First-principles data

Co2OS (Pmmn) (on the lattice of Mg2OS) was studied in PBEsol+DMFT, where its theoretical band gap E_g equals 0.0 eV.
HfMoSi2C4 (P3m1) was studied in HISS, where its theoretical band gap E_g equals 0.0 eV.
Within LAK, ThCuSbO (P4/nmm) is found to have a theoretical band gap E_g of 0.0 eV.
Ga2Al4As3N3 (P3m1) was studied in HSE06, where its theoretical band gap E_g equals 0.0 eV.
Bi2Si2O7 (C2/m) (-0.5% biaxial strain in the (001) plane) was studied in DD-r²SCANH, where its theoretical band gap E_g equals 4.4 eV.
Within HSE06, the bismuth yttrium indium oxide Bi2YInO6 (Pc) (+2.4% biaxial strain in the (001) plane) is found to have a theoretical band gap E_g of 4.1 eV.
HfPt3Se6Te2 (P3m1) was studied in HSE06+D3(BJ), where its theoretical band gap E_g equals 0.0 eV.
the potassium sodium lanthanum fluoride K2NaLaF6 (P4/mbm) was studied in SCAN, where its theoretical band gap E_g equals 5.5 eV.
Mg2AgO6I (R3) (R3 order with 100% unlike pairs) was studied in HSE06, where its theoretical band gap E_g equals 2.4 eV.
Within HISS, ScPdAs2 (P4/nmm) is found to have a theoretical band gap E_g of 0.0 eV.
Within HSEsol, a nanosheet of SnGeBi4Se8 (+4% biaxial strain in its plane) is found to have a theoretical band gap E_g of 0.0 eV.
Within WC, the Zr-Ag-Zn compound ZrAgZn (P-62m) is found to have a theoretical band gap E_g of 0.0 eV.
the magnesium mercury zinc telluride MgHg2ZnTe4 (Pmm2) (-3% uniaxial strain along [001]) was studied in optB88-vdW, where its theoretical band gap E_g equals 0.3 eV.
Mg2Pb2SbPAs2 (P1) was studied in HLE17 (remark: doubtful: the gap is so narrow that the bands may be crossed or inverted), where its theoretical band gap E_g equals 0.0 eV.
Within HSE06, the platinum germanide Pt3Ge (P63/mmc) is found to have a theoretical band gap E_g of 0.0 eV.
Within HSE06, Ca5Au4Ga (P4/mmm) is found to have a theoretical band gap E_g of 0.0 eV.
Within LDA, AtBr2F (Cmc21) is found to have a theoretical band gap E_g of 0.7 eV.
the magnesium zirconium lead oxide Mg2ZrPbO6 (R3) (on the lattice of Mg2ZrSnO6) was studied in RS-DDH, where its theoretical band gap E_g equals 4.3 eV.
Within HSE06, Mg2GeO4 (Fd-3m) (at 10 GPa) is found to have a theoretical band gap E_g of 5.7 eV. In experiments on Mg2GeO4 (spinel, Fd-3m), the optical gap is 5.1 eV (film, spectroscopic ellipsometry).
Within LAK, the Ti-Ru-Al compound TiRu5Al4 (P4/mmm) (at 5 GPa) is found to have a theoretical band gap E_g of 0.0 eV.
Within LDA+U, the magnesium molybdenum fluoride MgMoF6 (Fm-3m) is found to have a theoretical band gap E_g of 0.0 eV.
the Ti-Mo-Al compound Ti3MoAl2 (P4/mmm) (at 8 GPa) was studied in WC, where its theoretical band gap E_g equals 0.0 eV.
Within HSE06, Sb4Ta2O11 (P-1) (+3% biaxial strain in the (001) plane, other dimensions held) is found to have a theoretical band gap E_g of 3.9 eV.
Ti6SiC2 (P-6) was studied in LDA, where its theoretical band gap E_g equals 0.0 eV.
Ta4SiC5 (R3m) was studied in r²SCAN+rVV10, where its theoretical band gap E_g equals 0.0 eV.
CaBiPO6 (P312) was studied in CAM-B3LYP, where its theoretical band gap E_g equals 6.1 eV.
Within HSE06, PNbO4 (C2/c) is found to have a theoretical band gap E_g of 3.4 eV.
CrCl2 (Cmc21) was studied in HSE06+D3 (remark: not the ground state), where its theoretical band gap E_g equals 3.3 eV.
the barium strontium zinc hydride Ba3SrZn3H14 (P31m) was studied in HSE06, where its theoretical band gap E_g equals 2.0 eV.
stannite Cu2ZnSnS4 (+1.5% uniaxial strain along [110]) was studied in HSE06, where its theoretical band gap E_g equals 1.3 eV.
Within HSE06, the Cu-Mn-Ag compound CuMn3Ag2 (Pm) is found to have a theoretical band gap E_g of 0.0 eV.
Within r²SCAN+D4, C4H4I2 (P-1) is found to have a theoretical band gap E_g of 2.9 eV.